First-principles data

SevenNet-0 (machine-learned potential) gives a (110)-oriented tetragonal chromium monoboride surface in I41/amd (6.1 Å film) a surface energy γ of 2.92 J/m2.

DFT (PBE) gives a 2D form of GaTlSSe (remark: doubtful) an E_vac − E_CBM of 4.85 eV.

DFT (PBEsol) predicts that a (001)-oriented lithium scandate surface in P41212 (9.9 Å film) has a surface energy γ of 1.26 J/m2.

r2SCAN+rVV10 gives a 2D form of ZrHfN2Cl2 in R3m (3 layers) (remark: doubtful) an ionization energy of 6.85 eV.

DFT (PBEsol) gives the (100) surface of GeSiO4 in Pmn21 (7.0 Å film) a surface energy γ of 2.48 J/m2.

DFT (PBEsol) predicts that the (100) surface of V2RhCoGe2 in Pmn21 (3.7 Å film) has a work function of 4.65 eV.

DFT-LDA gives a neutral Zn vacancy (site 4 of 4) in MgZn4O5 in R3m (30-atom cell, from the pure elements) a formation energy E_f of 6.53 eV.

r2SCAN meta-GGA gives a neutral nitrogen monovacancy (V_{N}) (site 2 of 3) in Zr6CN3 in R3 (30-atom cell) an average DOS within approximately ±0.4 eV of the Fermi level of 0.574 states/eV per atom.

PET-OMat-S+D3(BJ) (machine-learned potential) predicts that GaAlNi2Na4F14 in C2/m (remark: not the ground state) has a Voigt–Reuss–Hill shear modulus of 37.45 GPa, a Young's modulus (Voigt–Reuss–Hill average) of 94.87 GPa, a maximum phonon frequency at Γ (simulation cell) of 634.4 1/cm and an enthalpy of mixing ΔH_mix from the Imma end members Na2NiAlF7 and Na2NiGaF7 of -0.167 meV atom⁻¹.

DFT (PBEsol) gives a tin-for-silicon substitution (Sn_{Si}) (8-fold site) in EuCsSi4 in Pmmm (1 in 16) an average DOS within approximately ±0.4 eV of the Fermi level of 1.410 states/eV per atom, a spin polarization near EF of 75.68 %, a net spin magnetization integrated over the cell of 27.45 μ_B and a maximum spin magnetic moment on a single atom of 6.638 μ_B.

optB88-vdW predicts that a 2D form of MoWO6 in Pm (2 layers) (remark: doubtful) has an ionization energy of 8.81 eV.

PBE+D3 predicts that a selenium-for-antimony substitution (Se_{Sb}) (next to 2 Ga and 2 In) in GaIn2Sb3 in Cm (1 in 15) has a calculated energy gap between occupied and unoccupied states of 0.000 eV.

DFT (PBEsol) predicts that IrRu in R-3m has an a-axis length of 2.680 Å, a c of 13.20 Å, a density of 17.80 g/cm^3, a ⟨dNN⟩ of 2.680 Å and a shortest interatomic distance d_min of 2.680 Å.

DFT (PBE) predicts that a (010)-oriented AlBN2 surface in Cm (6.7 Å film) has an E_vac − E_CBM of 3.05 eV.

r2SCAN meta-GGA gives a (010)-oriented orthorhombic silver indium sulfide surface (8.2 Å film) a calculated minimum direct band gap of 1.646 eV. In the lab, bulk AgInS2 (orthorhombic, Pna21) shows a band gap of 1.96 eV (single crystal).

DFT (PBE) gives a (100)-oriented tetragonal rutile tin dioxide surface (14.5 Å film) a ⟨dNN⟩ of 2.067 Å, a slab thickness between the outermost nuclei of 14.23 Å and a shortest interatomic distance d_min of 2.026 Å.

DFT (PBEsol) predicts that a 2D form of TiPBr (remark: doubtful) has an E_vac − E_CBM of 4.00 eV.

DFT (PBEsol) gives Al3P2Sb in I-4m2 (remark: doubtful) a total (electronic + ionic) dielectric constant of 11.8.

HSE06 hybrid DFT predicts that a (11-20)-oriented ScLiTe2 surface in R3m (4.6 Å film) has an E_vac − E_CBM of 3.51 eV.

DFT (PBE) gives the (001) surface of LuTaO4 in P2/c (7.9 Å film) an E_vac − E_CBM of 3.15 eV.

r2SCAN meta-GGA gives an aluminum-for-tin substitution (Al_{Sn}) in Sn2HfGeO8 in Immm (1 in 4) (remark: doubtful) a substitution energy of -1.24 eV.

rev-vdW-DF2 predicts that a 2D form of Tl3As5O9 in P31m (2 layers) has a ⟨dNN⟩ of 1.939 Å, a vertical distance between the top and bottom atoms of 8.917 Å and an average interlayer spacing of 5.685 Å.

DFT (PBEsol) gives NiPt2Fe in Pmm2 an average DOS within approximately ±0.4 eV of the Fermi level of 0.908 states/eV per atom, a spin polarization near EF of -47.53 % and a maximum spin magnetic moment on a single atom of 2.975 μ_B.

r2SCAN meta-GGA gives Cd4BeSe2Te3 in Cm a shortest interatomic distance d_min of 2.221 Å.